Computed values

Within r²SCAN+rVV10, a neutral Ni-on-Cu antisite in LaYNiCu in Amm2 (24-atom cell) is found to have a DOS near E_F (about ±0.4 eV) of 0.779 states/eV per atom.
A neutral missing Si atom (v_Si) in tetragonal CaPdAlSi2 in I-4m2 (45-site supercell) was studied in DFT-PBEsol, where its DOS near E_F (about ±0.4 eV) equals 0.252 states/eV per atom.
monoclinic Zr6C3N2 in C2/m was studied in vdW-DF-cx, where its DOS near E_F (about ±0.4 eV) equals 0.309 states/eV per atom.
B at the N position (B_N) (next to 3 Hf and 3 Zr) in rhombohedral HfZrNbN2 in R3m (with 7.14% boron) was studied in DFT-HSE06, where its DOS near E_F (about ±0.4 eV) equals 0.277 states/eV per atom.
Pb at the Ag position (Pb_Ag) in rhombohedral Ag2GaAl4 in R-3m (substitution level 1/8) was studied in r²SCAN+SOC, where its DOS near E_F (about ±0.4 eV) equals 0.304 states/eV per atom.
Within GAM, Nb substituting for Ti in TiRuPtAl in P4mm (1 in 8) is found to have a DOS near E_F (about ±0.4 eV) of 0.693 states/eV per atom.
W substituting for Ti in TiIrSi in P31m (1 in 9) was studied in r²SCAN+rVV10, where its DOS near E_F (about ±0.4 eV) equals 0.568 states/eV per atom.
Within DFT-r2SCAN, Mn at the Ru position (Mn_Ru) (5-fold site) in orthorhombic LaRu2Sb2 in Cmme (substitution level 1/12) is found to have a DOS near E_F (about ±0.4 eV) of 0.578 states/eV per atom, an electron spin polarization in an energy window around E_F of -6.26 %, a total spin moment per cell of 3.853 Bohr magnetons and a highest spin moment of any atom of 3.754 Bohr magnetons.
H at the O position (H_O) (site 1 of 2) in 6H-barium ruthenium trioxide (substitution level 1/18) was studied in optB88-vdW, where its DOS near E_F (about ±0.4 eV) equals 0.651 states/eV per atom.
Co at the Fe position (Co_Fe) (site 2 of 2) in hexagonal BaFeO3 (substitution level 1/6) was studied in optPBE-vdW, where its DOS near E_F (about ±0.4 eV) equals 0.313 states/eV per atom, its electron spin polarization in an energy window around E_F equals -41.57 %, its total spin moment per cell equals 18.98 Bohr magnetons and its highest spin moment of any atom equals 3.537 Bohr magnetons.
Within DFT-HSE06, Sr at the Ca position (Sr_Ca) in orthorhombic CaLaIr in Pnma (substitution level 1/8) is found to have a DOS near E_F (about ±0.4 eV) of 0.427 states/eV per atom.
Within HSE03, cubic V15Rh in Pm-3m is found to have a DOS near E_F (about ±0.4 eV) of 1.217 states/eV per atom.
S substituting for N (next to 2 Hf, 2 Nb and 2 Ti) in HfTi2NbN4 in Cmmm (1 in 16) was studied in r²SCAN+SOC, where its DOS near E_F (about ±0.4 eV) equals 0.362 states/eV per atom.
Y at the U position (Y_U) in cubic uranium trisilicide in Pm-3m (substitution level 1/8) was studied in optPBE-vdW, where its DOS near E_F (about ±0.4 eV) equals 0.870 states/eV per atom.
VSnS2Se2 in Pm was studied in BEEF-vdW, where its DOS near E_F (about ±0.4 eV) equals 0.537 states/eV per atom, its electron spin polarization in an energy window around E_F equals 49.28 % and its highest spin moment of any atom equals 0.998 Bohr magnetons.
Within TASK, a neutral missing Au atom (v_Au) (site 3 of 3) in tetragonal Ba2MgAu4Zn3 in P-4m2 (30-site supercell) is found to have a DOS near E_F (about ±0.4 eV) of 0.430 states/eV per atom.